Simulation summary

One impact of a neutral 50 eV Ar atom on a-Si3N4 with F and NH after structural rearrangement (θ = 30°, impact parameters 1.59 Å to H at 1.0 Å below the top and 1.66 Å to N at 1.8 Å below the top, T = 0 K) was studied in r2SCAN molecular dynamics (remark: one trajectory, not a mean; a learned potential made the glass), where its maximum E_recoil over all F atoms of the slab equals 0.58 eV and its maximum E_recoil over all H atoms of the slab equals 1.16 eV.